Computed values

formula  symmetry  functional  result  lab value
SnGd2O2Cl4  P4mm  r²SCAN+rVV10  ¹¹⁹Sn quadrupole splitting 1.74 mm/s  -
RuB2  Pmmn  r²SCAN+rVV10  crystal density 7.61 g cm⁻³; energy above the convex hull of competing phases -14 meV atom⁻¹; energy of cohesion 6.74 eV atom⁻¹; DOS at the Fermi level 0.18 per eV per atom  density 7.567 g/cm³ (X-ray)